Computed values

## O interstitial in amorphous Ga₂O₃, site average
DD-PBE0 + transition-state theory with r2SCAN prefactors results
remark: a learned potential made the glass; not checked against measurements; it may sooner change its charge at most sites; a lower hop is often missed
log10 of the lowest-barrier hop's rate per second (charge 0, the O-O bond passes to another pair of O, at 100 °C): -8.3
log10 of the lowest-barrier hop's rate per second (charge 0, the O-O bond passes to another pair of O, at 250 °C): -2.1
log10 of the lowest-barrier hop's rate per second (charge 0, the O-O bond passes to another pair of O, at 400 °C): 1.3